According to HSE, Cd3ZnSeTe3 in #160 (-1.5% biaxial strain in the (10-10) plane) has a lattice constant c of 43.45 Å, a density of 5.684 g/cm³, a mean distance to the nearest neighbour of 2.682 Å, a shortest distance from Cd to its first shell of neighbours of 2.695 Å, a longest distance from Cd to its first shell of neighbours of 2.814 Å and a strain normal to the (10-10) plane of 1.423 %.